Computed values

Calculations on trigonal AcO6RhTe in P312 with DFT-r2SCAN yield an average atomic basin volume of rhodium from Bader analysis of 12.2 Å3, an average atomic basin volume of actinium from Bader analysis of 22.7 Å3, an average atomic basin volume of tellurium from Bader analysis of 8.8 Å3 and an average atomic basin volume of oxygen from Bader analysis of 14.3 Å3. With r2SCAN+rVV10, we obtain for monoclinic C18H26N2Se2Sn in C2 an average atomic basin volume of nitrogen from Bader analysis of 13.3 Å3, an average atomic basin volume of hydrogen from Bader analysis of 7.0 Å3, an average atomic basin volume of tin from Bader analysis of 17.4 Å3, an average atomic basin volume of carbon from Bader analysis of 10.2 Å3 and an average atomic basin volume of selenium from Bader analysis of 33.3 Å3.